formula; space group; theory; result
Au2Ga2MgSr; P-3m1; DFT-r2SCAN; density of states at the Fermi level with spin-orbit coupling 0.32 per eV per atom
Zr4PdPt3; Pm; DFT-r2SCAN; density of states at the Fermi energy 0.65 per eV per atom
As2HfNi2Y; P6_3/mmc; DFT-r2SCAN; "absorptive part of the interband relative permittivity at 0.5 eV 14; absorptive part of the interband relative permittivity at 0.75 eV 15; absorptive part of the interband relative permittivity at 1 eV 15; absorptive part of the interband relative permittivity at 1.25 eV 17; absorptive part of the interband relative permittivity at 1.5 eV 15; absorptive part of the interband relative permittivity at 2 eV 13"
Ca3Ge4Pt4; Immm; DFT-r2SCAN; "absorptive part of the interband relative permittivity at 3 eV 11; absorptive part of the interband relative permittivity at 5 eV 6.4"
Pd4Ti4Zn; I4/mmm; DFT-r2SCAN; average interband dielectric loss factor ε″ over the 800–2500 nm band 44
TlBeGaBr4; P21/m; r2SCAN+rVV10 shifted to the HSE06 gap; "refractive index for 589 nm light polarised parallel to the b-axis 2.16; refractive index at 589 nm nearly normal to the bc plane 2.20; principal refractive index at 589 nm (axis inclined 10° to c) 2.25"
ordered CaRh2Sn0.5Ge1.5; P-4m2; DFT-r2SCAN; "Ca 3d projected DOS at the Fermi level (states/eV per Ca atom) 0.35; Rh 4d projected DOS at the Fermi level (states/eV per Rh atom) 0.44; Sn 5s projected DOS at the Fermi level (states/eV per Sn atom) 0.044; Sn 5p projected DOS at the Fermi level (states/eV per Sn atom) 0.47; Ge 4s projected DOS at the Fermi level (states/eV per Ge atom) 0.041; Ge 4p projected DOS at the Fermi level (states/eV per Ge atom) 0.39"
CsFH3O4P; Pbca; DFT-r2SCAN; "average Bader volume of Cs 37.3 Å³; average Bader volume of H 1.2 Å³; average Bader volume of P 2.9 Å³; average Bader volume of O 18.3 Å³; average Bader volume of F 19.5 Å³"
AsEuGeRu2; I4mm; DFT-r2SCAN; "local magnetic moment on Eu 6.75 μ_B; local magnetic moment on Ru -0.05 μ_B"
ClO3ScSr2; P4/nmm; DFT-r2SCAN; "average Sr Bader charge 1.60 e; average Sc Bader charge 2.01 e; average O Bader charge -1.46 e; average Cl Bader charge -0.83 e"
SrZn2As2; Pnma; DFT-r2SCAN; "electron DOS mass m_de 0.47 m_0; effective density of states at the conduction band edge at 300 K 8e+18 cm⁻³; ΔE to next CB 0.25 eV; hole effective mass 0.68 m_0; valence band DOS mass 1.1 m_0; N_V (300 K) 2.9e+19 cm⁻³"
Nb4InC2O; P-6m2; DFT-r2SCAN; E_f -0.90 eV per atom